Computed values

B2 Co3 Pd1 (#42)
functional: r2SCAN meta-GGA
magnetic moment per atom: 0.71 μB per atom

Cu4 Ti3 (#139), -2.4% [001] uniaxial strain
functional: DFT (PBEsol)
magnetic moment per atom: 0.04 μB per atom

Fe1 S4 Ti2 (#227)
functional: optB88-vdW
magnetic moment per atom: 0.00 μB per atom

Se2 V1 (#160), at 0.5 GPa
functional: DFT-LDA
magnetic moment per atom: 0.23 μB per atom

Cl6 Cu2 Mo1 (#148), +1.5% equibiaxial strain in (0001), other strain components zero
functional: r2SCAN+D3(BJ)
magnetic moment per atom: 0.22 μB per atom

BaNiO2 (P3121), spins 120° order
functional: DFT (PBEsol)
remark: doubtful
magnetic moment per atom: 0.00 μB per atom

Co3 Mn5 Ni1 Pt1 (#99)
functional: DFT (PBEsol)
remark: doubtful
magnetic moment per atom: 2.15 μB per atom

Fe2CoPt (I4/mmm)
functional: LDA+SOC
magnetic moment per atom: 1.62 μB per atom

Al1 Gd2 Rh3 (#166)
functional: HSE06 hybrid DFT
magnetic moment per atom: 2.37 μB per atom

C10H24Cu2N4O8 (#2)
functional: HSE12s
remark: not the ground state
magnetic moment per atom: 0.04 μB per atom

Au3Ni4 (C2/m), spins alternating (010) planes
functional: r2SCAN meta-GGA
magnetic moment per atom: 0.00 μB per atom

Ge1 I6 Mn2 (#162)
functional: PBEsol+SOC
magnetic moment per atom: 1.11 μB per atom

Co1 Fe1 Ru4 Sc6 (#123), +2% [100] uniaxial strain
functional: HSE06 hybrid DFT
magnetic moment per atom: 0.27 μB per atom

SmFeGe (P4/nmm)
functional: PBEsol+U+SOC
magnetic moment per atom: 1.85 μB per atom

Co1 Ga1 Ru1 Ta1 (#216), -1% (111) biaxial strain
functional: PBEsol+SOC
magnetic moment per atom: 0.24 μB per atom

FeIn2SnO6 (R-3), spins ferromagnetic
functional: r2SCAN meta-GGA
magnetic moment per atom: 0.42 μB per atom